Simulation summary

With transition-state theory on r²SCAN+rVV10 (no better than guessing on published processes), we obtain for the initial uptake of Mo(CO)6 after the inhibitor benzenethiol (100 Pa; a full layer wherever it stays) on bare W(110) versus amorphous Si3N4 with surface densities of 4.3 nm⁻² NH2 and 4.3 nm⁻² NH (precursor pressure of 10 Pa) (remark: this method missed its lab check on sticking probabilities; first steps on ideal surfaces, not a film's selectivity; one patch of a glass that a learned potential made; the slab has a lower form; this approach missed its lab check on selectivity; uptake on W(110) is rough) a log10(R_W(110)/R_Si3N4) for uptake at 150 °C of 9.3, a log10(R_W(110)/R_Si3N4) for uptake at 250 °C of 5.8 and a log10(R_W(110)/R_Si3N4) for uptake at 350 °C of 5.0.